HISS gives a Ge dangling bond (backed by two Ge and one O) with P in place of the Ge near the interface of GeO2 on Ge(001) (0.8 Å into the Ge from interface 1) (remark: one site in one model; shallow levels aren't counted) a defect charge stable across the Ge bandgap of 0.00 e.